First-principles data

When the point defect Ge_Cd in CdCu2S4Si (space group Pmn2_1) (1 out of 4) is calculated with r2SCAN, the lattice constant a is 7.759 Å, the b lattice parameter is 6.371 Å, the length of lattice vector c is 6.202 Å, the mean dopant-site bond length (CN = 4) is 2.598 Å and the change in cell volume per atom is 0.240 %.
When ordered Sn0.3Ge0.3Si0.4 (space group Imm2) is calculated with r2SCAN, the lattice constant a is 4.117 Å, the b lattice parameter is 4.125 Å, the length of lattice vector c is 29.40 Å, the mass per unit volume is 4.566 g/cm3, the average nearest-neighbor distance is 2.484 Å and the average bond length from Ge to its 4 closest atoms is 2.530 Å.
When the point defect Bi_Pb (8-fold site) in ordered Cs1.5Rb0.5CdPb (space group Pm) (1 out of 8) is calculated with r2SCAN, the lattice constant a is 7.274 Å, the b lattice parameter is 6.846 Å, the length of lattice vector c is 7.774 Å, the mean dopant-site bond length (CN = 2) is 2.907 Å and the change in cell volume per atom is -0.580 %.
When the point defect Cd_Zn in AlGaS4Zn (space group I-4) (1 out of 5) is calculated with HSE06, the lattice constant a is 5.384 Å, the length of lattice vector c is 10.40 Å, the mean dopant-site bond length (CN = 4) is 2.525 Å and the change in cell volume per atom is 1.680 %.